In2Ga3AlN6 [R3], C substituting for N (site 4 of 4), 1 in 12 by TM => net spin moment of the cell 1 μB, largest spin moment on one atom 0.261 μB
YLaO3 [R-3, no. 148], Zr at the Y position (Zr_Y), 1-in-6 replacement by r²SCAN => net spin moment of the cell 1 μB, largest spin moment on one atom 0.136 μB